1. ZrO<sub>2</sub> (zirconium(IV) oxide) (#137), S-for-O substitution (SO): r²SCAN with HSE06 band edges (remark: the host's gap may be too narrow) transition level above valence band (+2/0) 2.55 eV, transition level below conduction band (+2/0) 3.16 eV
2. in-plane V_S–V_S divacancy in free-standing monolayer 1T-PtS<sub>2</sub>: HSE06 (remark: such values missed their lab check) transition level above valence band (+1/0) 0.74 eV, transition level below conduction band (+1/0) 1.95 eV, transition level relative to the vacuum level (+1/0) -6.28 eV, transition level above valence band (0/-1) 2.09 eV, transition level below conduction band (0/-1) 0.60 eV, transition level relative to the vacuum level (0/-1) -4.92 eV
3. zinc blende Ge<sub>0.5</sub>Si<sub>0.5</sub>, Rh-for-Ge substitution (RhGe): r²SCAN with HSE06 band edges (remark: less sure for a partly filled d or f shell; not converged with the cell's size) transition level above valence band (0/-1) 0.78 eV, transition level below conduction band (0/-1) 0.31 eV
4. monoclinic HfO2 (P21/c), Pd on Hf's site, net spin 0 μB at charge -2 and 1 μB at charge -3: HISS (remark: this method missed its lab check) transition level above valence band (-2/-3) 4.98 eV, transition level below conduction band (-2/-3) 1.59 eV
5. B20 ruthenium monosilicide, W in an interstitial position (W<sub>i</sub>): r²SCAN with HSE06 band edges (remark: an unsure finite-size correction; a lower state may be missing; spin-orbit coupling matters here, and is left out; less sure for a partly filled d or f shell; a level near a band edge may be too shallow; a charge may not be stable; this method missed its lab check) transition level above valence band (+4/+2) 0.03 eV, transition level below conduction band (+4/+2) 0.71 eV
6. ordered Hf<sub>0.5</sub>Zr<sub>0.5</sub>O<sub>2</sub> (#65), Fe-for-Hf substitution (FeHf): DD-RSH-CAM (remark: less sure for a partly filled d or f shell; this method missed its lab check) transition level above valence band (+2/-1) 1.31 eV, transition level below conduction band (+2/-1) 5.14 eV, transition level above valence band (-1/-2) 4.17 eV, transition level below conduction band (-1/-2) 2.28 eV
7. Si<sub>2</sub>ON<sub>2</sub> (disilicon dinitride oxide) (#36), H-for-O substitution (HO): HSE06 (remark: the carriers may be the host's own; the host's gap may be too narrow; this method missed its lab check) transition level above valence band (+1/-1) 3.75 eV, transition level below conduction band (+1/-1) 2.85 eV
8. vanadium on W's site in free-standing monolayer WS2 (2H) under 2% biaxial compression: HSE06 (remark: depends on the cell's size; such values missed their lab check) transition level above valence band (+1/0) -0.22 eV, transition level below conduction band (+1/0) 2.77 eV, transition level relative to the vacuum level (+1/0) -6.25 eV
9. CaF2 (Fm-3m), O on F's site, in its lowest form at each charge: DD-r²SCAN (remark: not checked against measurements) transition level above valence band (0/-1) 6.91 eV, pressure coefficient of the transition level's height above the valence band (0/-1) 20 meV/GPa, pressure coefficient of the transition level's depth below the conduction band (0/-1) 51 meV/GPa
10. freestanding monolayer 2H-WSe<sub>2</sub> with N<sub>2</sub> at the Se site: r²SCAN+rVV10 with spin–orbit coupling (remark: the same atoms are lower as another defect; such values missed their lab check) transition level above valence band (-1/-2) 2.02 eV, transition level below conduction band (-1/-2) -0.60 eV, transition level relative to the vacuum level (-1/-2) -3.07 eV
11. ceria (ceric oxide) (#225), C-for-Ce substitution (CCe): r²SCAN with HSE06 band edges (remark: r2SCAN misplaces the host's 4f levels; the host's gap may be too narrow; the carriers probably lie mostly on the host's atoms) transition level above valence band (+4/0) 1.05 eV, transition level below conduction band (+4/0) 2.58 eV
12. CuAu-ordered Ga<sub>0.5</sub>Al<sub>0.5</sub>As, Hf-for-Ga substitution (HfGa), ordered alloy: DD-RSH-CAM (remark: spin-orbit coupling matters here, and is left out; less sure for a partly filled d or f shell; this method missed its lab check) transition level above valence band (+1/0) 1.51 eV, transition level below conduction band (+1/0) 0.52 eV
13. Nb on Mo's site beside an adatom of H in free-standing monolayer 2H-MoSe2: r²SCAN+rVV10 (remark: the same atoms are lower as another defect; such values missed their lab check) transition level above valence band (0/-1) 1.70 eV, transition level below conduction band (0/-1) -0.13 eV, transition level relative to the vacuum level (0/-1) -3.88 eV
14. Ge (germanium), substitutional Cr (CrGe), energetically preferred configuration in each charge state: DD-r²SCAN (remark: one charge would lose its carrier to a band) transition level above valence band (-1/-2) 0.78 eV, pressure coefficient of the transition level's height above the valence band (-1/-2) 24 meV/GPa, pressure coefficient of the transition level's depth below the conduction band (-1/-2) 24 meV/GPa [experimental value: Ge (Fd-3m): defect level above the valence band = 0.12 eV (for Cr, acceptor, second of two levels)]
15. alpha-GeTe (R3m), Sb on Te's site: r²SCAN+rVV10 with HSE06 band edges + a hydrogenic model with r²SCAN's band mass (remark: spin-orbit coupling matters here, and is left out; this method missed its lab check) transition level above valence band (0/-1) 0.00 eV, transition level below conduction band (0/-1) 0.72 eV
16. Si (elemental silicon), defect pair of substitutional C and substitutional In (CSi–InSi), energetically preferred configuration in each charge state: r2SCAN (remark: one charge would lose its carrier to a band) transition level above valence band (0/-1) -0.02 eV, pressure coefficient of the transition level's height above the valence band (0/-1) -3 meV/GPa, pressure coefficient of the transition level's depth below the conduction band (0/-1) -15 meV/GPa
17. one excess Cu atom in hydrogenated a-SiN at 20 at.% H, lowest-energy site per supercell, averaged over supercells: r2SCAN (remark: not checked against measurements; the glass is a bond-switching model; the guest binds to a flaw of the glass in some cells; inside a band) transition level above valence band (+2/+1) -0.07 eV
18. GaN (gallium mononitride), H in an interstitial position (H<sub>i</sub>), energetically preferred configuration in each charge state: r2SCAN (remark: not checked against measurements) transition level above valence band (+1/-1) 2.22 eV, pressure coefficient of the transition level's height above the valence band (+1/-1) -10 meV/GPa, pressure coefficient of the transition level's depth below the conduction band (+1/-1) 46 meV/GPa
19. zinc blende carborundum, Ta in an interstitial position (Ta<sub>i</sub>): DD-RSH-CAM (remark: a lower state may be missing; spin-orbit coupling matters here, and is left out; less sure for a partly filled d or f shell; this method missed its lab check) transition level above valence band (+3/+2) 1.17 eV, transition level below conduction band (+3/+2) 1.27 eV, transition level above valence band (+2/+1) 1.70 eV, transition level below conduction band (+2/+1) 0.74 eV, transition level above valence band (+1/0) 2.10 eV, transition level below conduction band (+1/0) 0.34 eV
20. substitutional F on the Te site in freestanding 2H-WTe<sub>2</sub> monolayer: rev-vdW-DF2 (remark: such values missed their lab check) transition level above valence band (+1/0) 0.53 eV, transition level below conduction band (+1/0) 0.57 eV, transition level relative to the vacuum level (+1/0) -4.37 eV, transition level above valence band (0/-1) 0.87 eV, transition level below conduction band (0/-1) 0.22 eV, transition level relative to the vacuum level (0/-1) -4.02 eV
21. hexagonal La2O3 (P-3m1), Cu on La's site, in its lowest form at each charge: DD-r²SCAN (remark: not checked against measurements) transition level above valence band (0/-1) 1.84 eV, pressure coefficient of the transition level's height above the valence band (0/-1) 7 meV/GPa, pressure coefficient of the transition level's depth below the conduction band (0/-1) -4 meV/GPa
22. Pd substitutional at the Pt site of freestanding single-layer 1T-PtSe<sub>2</sub>: rev-vdW-DF2 (remark: such values missed their lab check) transition level above valence band (0/-1) 1.56 eV, transition level below conduction band (0/-1) -0.25 eV, transition level relative to the vacuum level (0/-1) -4.31 eV
23. CuAu-I ordered In<sub>0.5</sub>Ga<sub>0.5</sub>As, Ir-for-Ga substitution (IrGa), net spin moment: 1 μB for charge +1, 2 μB for charge 0: HISS (remark: the spin is unsure; this method missed its lab check) transition level above valence band (+1/0) 0.39 eV, transition level below conduction band (+1/0) 0.56 eV
24. c-diindium trioxide, Ir-for-In substitution (IrIn), energetically preferred configuration in each charge state: DD-r²SCAN (remark: not checked against measurements) transition level above valence band (+2/+1) 1.52 eV, pressure coefficient of the transition level's height above the valence band (+2/+1) -13 meV/GPa, pressure coefficient of the transition level's depth below the conduction band (+2/+1) 48 meV/GPa
25. cubic yttrium sesquioxide, Pt-for-Y substitution (PtY), Wyckoff position 24d, coordinated by 6 O at an average distance of 2.28 Å: r²SCAN with HSE06 band edges (remark: spin-orbit coupling matters here, and is left out; less sure for a partly filled d or f shell; a charge may not be stable; the host's gap may be too narrow) transition level above valence band (+1/0) 2.60 eV, transition level below conduction band (+1/0) 3.06 eV, transition level above valence band (0/-1) 2.64 eV, transition level below conduction band (0/-1) 3.02 eV
26. GaSb (gallium(III) antimonide), Cu-for-Ga substitution (CuGa): r²SCAN+rVV10 with HSE06 band edges (remark: an unsure finite-size correction; spin-orbit coupling matters here, and is left out; less sure for a partly filled d or f shell; may be too deep; a charge may not be stable; only probably shallow; this method missed its lab check) transition level above valence band (0/-1) 0.14 eV, transition level below conduction band (0/-1) 0.74 eV
27. rutile GeO2 (P42/mnm), Y on Ge's site, in its lowest form at each charge: HSEsol (remark: not checked against measurements) transition level above valence band (+1/0) 0.03 eV, pressure coefficient of the transition level's height above the valence band (+1/0) -5 meV/GPa, pressure coefficient of the transition level's depth below the conduction band (+1/0) 56 meV/GPa
28. magnesium aluminium oxide spinel (#227), Cr-for-Al substitution (CrAl): r²SCAN with HSE06 band edges (remark: less sure for a partly filled d or f shell; the carriers may be the host's own; a charge may not be stable; the host's gap may be too narrow; this method missed its lab check) transition level above valence band (+2/+1) 0.53 eV, transition level below conduction band (+2/+1) 6.65 eV
29. Sn on S's site in free-standing monolayer 2H-MoS2: r²SCAN+rVV10 (remark: such values missed their lab check) transition level above valence band (+2/+1) -0.70 eV, transition level below conduction band (+2/+1) 2.46 eV, transition level relative to the vacuum level (+2/+1) -6.86 eV, transition level above valence band (+1/0) 0.17 eV, transition level below conduction band (+1/0) 1.60 eV, transition level relative to the vacuum level (+1/0) -5.99 eV
30. interstitial Zn in organosilicate glass (SiCOH) with a methyl-to-Si ratio of 1, lowest-energy site per supercell, averaged over supercells: HSE06 on r²SCAN geometries (remark: not checked against measurements; the glass is a bond-switching model) transition level above valence band (+2/0) 2.42 eV
31. α-Ga2O3 (R-3c), interstitial Cr: G0W0 from r²SCAN + r²SCAN relaxation energies (remark: a lower state may be missing; less sure for a partly filled d or f shell; a charge may not be stable; an unsure finite-size correction; the carriers may be the host's own; the host's gap may be too narrow; not converged with the cell's size; not checked against measurements) transition level above valence band (+6/+5) 0.29 eV
32. HfSiO4 (I41/amd), B on Si's site: HSE06 (remark: the carriers may be the host's own; a charge may not be stable; the host's gap may be too narrow; not checked against measurements) transition level above valence band (+2/+1) 0.44 eV, transition level below conduction band (+2/+1) 6.77 eV